r2SCAN+SOC predicts that BaNiSn₃ in #107 (+2% (001) biaxial strain) has a density of states within about 0.2 eV of the Fermi level of 0.396 states/eV per atom, an energy relative to the unstrained cell of 7.467 meV/atom and a mean in-plane stress, positive in tension of 2.124 GPa.
PET-MAD-S 1.6+D3(BJ) (machine-learned potential) gives NaHgSbS₄ in #82 an elastic constant C11 of 27.32 GPa, an elastic constant C12 of 21.83 GPa, an elastic constant C13 of 15.83 GPa, an elastic constant C33 of 17.92 GPa and an elastic constant C44 of 5.75 GPa.
r²SCAN predicts that HfV₅Sn₂ in #115 has a formation energy of -0.05 eV/atom.
r2SCAN+rVV10 predicts that HgGa₂SeTe₃ in #1 (remark: doubtful: it includes the strain energy of another functional's geometry) has a formation energy of -0.40 eV/atom.